Computed values

compound & symmetry & system & functional & remark & result \\
\hline
a-InGaZnO$_{4}$ (cooling rate 270 K/ps) & - & O atom (bonded to 2 In and 1 Ga; 2.94 Å from the defect) at an O vacancy (charge 0; the missing O was bonded to 1 In and 2 Ga; nearest metals Ga at 1.7 Å, In at 2.0 Å, Ga at 2.1 Å, Ga at 3.0 Å and Zn at 3.3 Å) & r²SCAN & not checked against measurements; a learned potential made the glass; with the core hole its sign may differ & initial-state O 1s binding-energy shift (relative to its element's mean in the defect-free film) -0.16 eV; initial-state O 1s binding-energy shift (relative to the same atom without the defect) -0.35 eV \\
α-quartz silica & - & substitutional Mg impurity at the Si site adjacent to a substitutional P impurity at the Si site ($\mathrm{Mg_{Si}}$–$\mathrm{P_{Si}}$), charge -1, atom: O with 1 P at 1.47 Å and 1 Mg at 1.97 Å, 1.5 Å from the defect & r²SCAN & - & Bader charge of O (ground state) -1.51 e; change in the Bader charge of O (from the perfect crystal) 0.11 e \\
H-terminated Si(100)-(2×1), one H per surface dimer atom & - & reaction Si-H* + Hacac → Si-acac* + H2 (Hacac = acetylacetone (enol)), cell footprint 1.18 nm² & rev-vdW-DF2//r2SCAN+rVV10 & not checked against measurements & reaction energy (from the separated reactants to the adsorbed products) -0.49 eV; reaction energy (from the separated reactants to the separated products) -0.42 eV; desorption energy of the gaseous product 0.08 eV \\
monoclinic hafnia & P2$_{1}$/c, No. 14 & substitutional Ba impurity at the Hf site adjacent to a substitutional N impurity at the O site ($\mathrm{Ba_{Hf}}$–$\mathrm{N_{O}}$), charge -1, at a 3-fold site of O, C1 symmetry, atom: the defect's N, with 1 O, 3 Hf and 1 Ba as neighbours & r²SCAN & - & single-atom (Einstein) wavenumber (stiffest axis, with all other atoms held) 807 cm-1; single-atom (Einstein) wavenumber (middle axis, with all other atoms held) 599 cm-1; single-atom (Einstein) wavenumber (softest axis, with all other atoms held) 340 cm-1 \\
RuF(ad) + H(ad) → Ru(ad) + HF(ad) on Ru(0001) & - & - & harmonic transition-state theory on RPBE//rev-vdW-DF2 & the saddle is only one stage's, and another may be higher; DFT didn't follow the whole path & log10 of the forward rate constant in s⁻¹ (200 °C, per site at unit coverages) -3.1; log10 of the forward rate constant in s⁻¹ (300 °C, per site at unit coverages) -0.2; log10 of the forward rate constant in s⁻¹ (400 °C, per site at unit coverages) 1.9; log10 of the backward rate constant in s⁻¹ (300 °C, per site at unit coverages) 12.2 \\
H/Si(001)-(2×1) & - & reaction SnCl4(g) + H* → SnCl3* + HCl(g) (exchange with a surface group; the two bonds swap partners) at a surface Ge atom next to Ge, cell cross-section 2.36 nm² parallel to the surface & ωB97M-V//r2SCAN+rVV10 & not checked against measurements & adsorption energy before reaction (negative if bound) -0.47 eV \\
Al–Br bond cleavage in adsorbed AlBr on Mo(110), leaving Al* and Br* & - & - & rev-vdW-DF2 & this method puts whole depositions too far uphill & reaction energy (each species adsorbed separately) -0.55 eV \\